DFT results

Task: estimate the r2SCAN+rVV10 result for orthorhombic potassium gadolinium thorium telluride KGdThTe$_{6}$ [Amm2, No. 38].
Answer: avg. Bader vol. (K) 22.5 Å^3, avg. Bader vol. (Gd) 18.6 Å^3, avg. Bader vol. (Th) 22.9 Å^3 and avg. Bader vol. (Te) 42.1 Å^3

Task: estimate the r2SCAN+U result for cubic calcium manganese gallium oxide CaMn$_{3}$Ga$_{4}$O$_{12}$ [Im$\bar{3}$, No. 204].
Answer: atomic volume 10.0 Å³ per atom